DFT results

| crystal | symmetry | functional | elastic-constant Debye temperature TD [K] |
|---|---|---|---|
| Ir3Ti4 | P-1 | DFT (PBEsol) | 355.1 |